compound; symmetry; case; theory; remark; result
orthorhombic Al4CuNiIr2; No. 65; -1.2% uniaxial strain parallel to [010]; LDA (VWN); -; average DOS within approximately ±0.2 eV of the Fermi level 0.297 states/eV per atom
tetragonal PdPb2; No. 139; -; vdW-DF-C09; doubtful: differences from other cells or methods may come from unequal k-meshes, smearings or other settings; wavenumber of the lowest-lying optical phonon at the Brillouin zone centre (negative if imaginary) 52.49 cm^-1
B3NP2; Imm2; -; GFN1-xTB (tight binding); -; V/N 9.7 A^3/atom
monoclinic SnIn2CdSb4; No. 8; (001) in-plane biaxial strain of +0.75%; GGA-PBEsol; doubtful; average DOS within approximately ±0.2 eV of the Fermi level 0.052 states/eV per atom
orthorhombic copper antimony disulfide (CuSbS2); No. 31; -; DFT-LDA; -; average DOS within approximately ±0.2 eV of the Fermi level 0.098 states/eV per atom
cubic indium arsenide (InAs); No. 205; -; revPBE; -; wavenumber of the lowest-lying optical phonon at the Brillouin zone centre (negative if imaginary) 40.82 cm^-1
Ga2S2Se; Imm2; +2.4% biaxial strain in the (100) plane; GGA-PBE; -; "strain energy 4.339 meV per atom; average in-plane stress (tensile positive) 1.369 GPa"
hexagonal HgPbSeTe; No. 186; +2.4% biaxial strain parallel to (0001), zero out-of-plane strain; PBE+D3(BJ); doubtful; "average electronic part of the relative permittivity 13.99; n_avg (long-wavelength limit, mean over directions) 3.740"